Computed values

Calculations on orthorhombic Nb3 O8 Ta1 [No. 65] (under uniaxial strain of +0.5% in the [001] direction) with r²SCAN yield a theoretical band gap of 0.0 eV. Calculations on hexagonal B2 Co3 Zr1 [No. 191] with PBEsol yield a theoretical band gap of 0.0 eV. Calculations on tetragonal Ba2 Li1 O4 Sc1 [No. 123] ((001)-plane biaxial strain: +1%, cell clamped out of plane) with HSE06 yield a theoretical band gap of 3.1 eV. With PBE, we obtain for cubic Ba3 S6 W1 [No. 225] (at 1.5 GPa) (remark: doubtful: the gap is so narrow that the bands may be crossed or inverted) a theoretical band gap of 0.0 eV.